At the GGA-PBEsol level, Ni3Al4 (space group R-3m) (+2.25% shear strain between [0001] and [1-100]) shows a DOS within ~0.2 eV of EF of 0.569 states/eV per atom, an E(ε) − E(0) of 1.264 meV/atom and a shear stress τ of 1.410 GPa. According to GGA-PBE, colquiriite-type LiCaGaF6 has a calculated lowest direct band-gap energy E_dir of 6.434 eV. At the PET-OMat-S (machine-learned potential) level, Ti3Mo3SiGe2 (space group P-62m) shows a G_Hill of 73.51 GPa, an aggregate Young's modulus Y (VRH) of 193.1 GPa, an elastic stiffness c11 of 288.5 GPa, an elastic stiffness c12 of 142.7 GPa, an elastic stiffness c13 of 118.8 GPa and an elastic stiffness c33 of 232.8 GPa. According to r2SCAN+D3(BJ), antiperovskite Ca3SnO (space group Pm-3m) (+2.4% shear strain between [001] and [110]) has an E(ε) − E(0) of 2.280 meV/atom and a shear stress τ of 1.376 GPa. According to PBE+D3, a 2D slab of TeI has a hole effective mass (harmonic mean over directions) of 1.116 mₑ. At the SevenNet-l3i5 (machine-learned potential) level, TiWMoAl (space group F-43m) shows an E_f of -0.2 eV/atom. At the rSCAN level, cotunnite (PbCl2) (space group Pnma) (+2.4% biaxial strain in the (010) plane) (remark: doubtful: the k-points may have missed a band edge, or a crossing of bands) shows a calculated bandgap of 4.4 eV. Measurements on unstrained PbCl2 (orthorhombic, Pnma) find a band gap of 4.86 eV (5 K, from n=1 and n=2 excitons, assumed hydrogenic, exciton series). At the HSE level, Al3Ga3P2As4 (space group Cm) shows a calculated bandgap of 2.0 eV. According to r2SCAN+D3(BJ)-ATM+SOC, KCuO (space group I4/mmm) has a calculated lowest direct band-gap energy E_dir of 1.726 eV. According to GGA-PBEsol, BaRu2As2 (space group I4/mmm) (at 20 GPa) has a DOS within ~0.2 eV of EF of 0.374 states/eV per atom. According to LDA+SOC, WSnTe4 (space group P3m1) (remark: doubtful: it includes the strain energy of another functional's geometry) has an E_f of 0.2 eV/atom. At the GGA-PBE level, Mn2RhNiAs2 (space group Pm) shows a largest on-site spin moment of 3.430 μ_B.